DFT results

## gas-phase ion-pair dissociation e⁻ + FeF(CO)4 → Fe(CO)4⁺ + F⁻ + e⁻
ωB97M-V//ωB97X-D3(BJ) results
remark: not checked against measurements; a ground state's spin is unsure
thermochemical reaction threshold ΔE(0 K): 7.59 eV

## PbI2 + I⁻ channel of DEA to gaseous PbI3
CCSD(T)//ωB97X-D3(BJ) results
remark: not checked against measurements
thermochemical reaction threshold ΔE(0 K): -2.44 eV

## formation of a rearranged TiH3⁺ ion via e⁻ + TiH3Cl → TiH3⁺ + Cl + 2e⁻ in the gas phase
PBE0-D3(BJ)//ωB97X-D3(BJ) results
remark: not checked against measurements
thermochemical reaction threshold ΔE(0 K): 11.44 eV

## the gas-phase dissociative ionization e⁻ + Ir(O)H → IrH⁺ + O + 2 e⁻
ωB97M-V//ωB97X-D3(BJ) results
remark: not checked against measurements
thermochemical reaction threshold ΔE(0 K): 13.30 eV

## gas-phase ion-pair formation e⁻ + HfCl3(OPh) → HfCl2(OPh)⁺ + Cl⁻ + e⁻
ωB97M-V//ωB97X-D3(BJ) results
remark: not checked against measurements
thermochemical reaction threshold ΔE(0 K): 8.84 eV

## gas-phase ion-pair dissociation e⁻ + CH2FBr → CHFBr⁺ + H⁻ + e⁻
ωB97M-V//ωB97X-D3(BJ) results
remark: not checked against measurements
thermochemical reaction threshold ΔE(0 K): 11.69 eV

## the gas-phase dissociative electron attachment e⁻ + IrCp(CO)(NH3) → Ir(CO)(NH3)⁻ + Cp
PBE0-D3(BJ)//ωB97X-D3(BJ) results
remark: not checked against measurements
thermochemical reaction threshold ΔE(0 K): 2.42 eV

## the gas-phase dissociative electron attachment e⁻ + TiCp(OMe) → TiCp + OCH3⁻
B2GP-PLYP-D3(BJ)//ωB97X-D3(BJ) results
remark: not checked against measurements; a ground state's spin is unsure
thermochemical reaction threshold ΔE(0 K): 3.59 eV

## fragmentation of gaseous C2F5 into CF3 and CF2⁻ upon electron capture, parent molecule: pentafluoroethyl radical
B2GP-PLYP-D3(BJ)//ωB97X-D3(BJ) results
remark: not checked against measurements
thermochemical reaction threshold ΔE(0 K): 2.18 eV

## gas-phase ion-pair dissociation e⁻ + ScI2 → ScI⁺ + I⁻ + e⁻
B2GP-PLYP-D3(BJ)//ωB97X-D3(BJ) results
remark: not checked against measurements
thermochemical reaction threshold ΔE(0 K): 7.21 eV

## gas-phase ion-pair dissociation e⁻ + GeBr2I → GeBrI⁺ + Br⁻ + e⁻
B2GP-PLYP-D3(BJ)//ωB97X-D3(BJ) results
remark: not checked against measurements
thermochemical reaction threshold ΔE(0 K): 7.55 eV

## gas-phase dissociative ionization e⁻ + GaH(OiPr) → GaH⁺ + OiPr + 2 e⁻
B2GP-PLYP-D3(BJ)//ωB97X-D3(BJ) results
remark: not checked against measurements
thermochemical reaction threshold ΔE(0 K): 10.86 eV

## gas-phase ion-pair formation e⁻ + RhMe(CO) → Rh(CO)⁺ + CH3⁻ + e⁻
r²SCAN-D4//ωB97X-D3(BJ) results
remark: not checked against measurements
thermochemical reaction threshold ΔE(0 K): 10.44 eV

## reaction RuOCl4(g) + e⁻ → RuCl4⁺(g) + O(g) + 2e⁻
CCSD(T)//ωB97X-D3(BJ) results
remark: not checked against measurements; some of this molecule's thresholds have a large triples correction
thermochemical reaction threshold ΔE(0 K): 13.10 eV

## gas-phase negative ion formation via e⁻ + SiCl2I → SiCl2⁻ + I
PBE0-D3(BJ)//ωB97X-D3(BJ) results
remark: not checked against measurements
thermochemical reaction threshold ΔE(0 K): 0.32 eV

## gas-phase ion-pair dissociation e⁻ + CHCl2I → CHClI⁺ + Cl⁻ + e⁻
CCSD(T)//ωB97X-D3(BJ) results
remark: not checked against measurements
thermochemical reaction threshold ΔE(0 K): 7.56 eV

## gas-phase dissociative electron attachment e⁻ + SiCl(OMe)3 → Si(OMe)3⁻ + Cl
B2GP-PLYP-D3(BJ)//ωB97X-D3(BJ) results
remark: not checked against measurements
thermochemical reaction threshold ΔE(0 K): 3.81 eV

## gas-phase ion-pair formation e⁻ + GaMe(SiMe3) → GaMe⁺ + SiMe3⁻ + e⁻
PBE0-D3(BJ)//ωB97X-D3(BJ) results
remark: not checked against measurements
thermochemical reaction threshold ΔE(0 K): 8.29 eV

## gas-phase dissociative electron attachment e⁻ + BMe2Et → BMe2 + C2H5⁻
PBE0-D3(BJ)//ωB97X-D3(BJ) results
remark: not checked against measurements
thermochemical reaction threshold ΔE(0 K): 4.48 eV

## reaction Fe(C2H4)(CO)3(g) + e⁻ → Fe(C2H4)(CO)2⁻(g) + CO(g)
B2GP-PLYP-D3(BJ)//ωB97X-D3(BJ) results
remark: not checked against measurements; a ground state's spin is unsure; spin-contaminated
thermochemical reaction threshold ΔE(0 K): 0.04 eV

## gas-phase dissociative electron attachment e⁻ + AlCl(NEtMe) → AlCl⁻ + NEtMe
PBE0-D3(BJ)//ωB97X-D3(BJ) results
remark: not checked against measurements
thermochemical reaction threshold ΔE(0 K): 1.63 eV

## gas-phase dissociative electron attachment e⁻ + HfCpMe → HfCp + CH3⁻
CCSD(T)//ωB97X-D3(BJ) results
remark: not checked against measurements; spin-contaminated
thermochemical reaction threshold ΔE(0 K): 2.89 eV

## NbF4(PH3) + F⁻ channel of DEA to gaseous NbF5(PH3)
B2GP-PLYP-D3(BJ)//ωB97X-D3(BJ) results
remark: not checked against measurements
thermochemical reaction threshold ΔE(0 K): 1.99 eV

## gas-phase dissociative electron attachment e⁻ + Ru(allyl)2(cod) → Ru(allyl)2⁻ + cod, cod: 1,5-cyclooctadiene
PBE0-D3(BJ)//ωB97X-D3(BJ) results
remark: not checked against measurements
thermochemical reaction threshold ΔE(0 K): 1.24 eV

## gas-phase dissociative ionization e⁻ + ZnEt(OMe) → Zn(OMe) + C2H5⁺ + 2 e⁻
B2GP-PLYP-D3(BJ)//ωB97X-D3(BJ) results
remark: not checked against measurements
thermochemical reaction threshold ΔE(0 K): 10.98 eV

## gas-phase dissociative electron attachment e⁻ + MoCl3(NCMe) → MoCl3⁻ + MeCN, NCMe: acetonitrile
r²SCAN-D4//ωB97X-D3(BJ) results
remark: not checked against measurements
thermochemical reaction threshold ΔE(0 K): -1.45 eV

## the gas-phase dissociative electron attachment e⁻ + MgCl(NMe2) → MgCl + NMe2⁻
r²SCAN-D4//ωB97X-D3(BJ) results
remark: not checked against measurements
thermochemical reaction threshold ΔE(0 K): 2.14 eV

## ion-pair dissociation of gaseous WS into W⁺ and S⁻ by electron impact
B2GP-PLYP-D3(BJ)//ωB97X-D3(BJ) results
remark: not checked against measurements; a ground state's spin is unsure; spin-contaminated
thermochemical reaction threshold ΔE(0 K): 10.88 eV

## gas-phase ion-pair formation e⁻ + AlCl3(thf) → AlCl3⁻ + THF⁺ + e⁻, thf: tetrahydrofuran
ωB97M-V//ωB97X-D3(BJ) results
remark: not checked against measurements
thermochemical reaction threshold ΔE(0 K): 9.59 eV

## gas-phase dissociative electron attachment e⁻ + c-C4H2F6 → C4HF6⁻ (SMILES FC1(F)[CH]C(F)(F)C1(F)F) + H, parent molecule: 1,1,2,2,3,3-hexafluorocyclobutane
B2GP-PLYP-D3(BJ)//ωB97X-D3(BJ) results
remark: not checked against measurements
thermochemical reaction threshold ΔE(0 K): 1.25 eV

## gas-phase dissociative ionization e⁻ + Sn(NMe2)3 → Sn(NMe2)2⁺ + NMe2 + 2 e⁻
PBE0-D3(BJ)//ωB97X-D3(BJ) results
remark: not checked against measurements
thermochemical reaction threshold ΔE(0 K): 7.77 eV

## neutral F loss channel in DEA to gaseous BF3(NH3) leaving BF2(NH3)⁻ as a loosely bound complex
r²SCAN-D4//ωB97X-D3(BJ) results
remark: not checked against measurements
thermochemical reaction threshold ΔE(0 K): 6.81 eV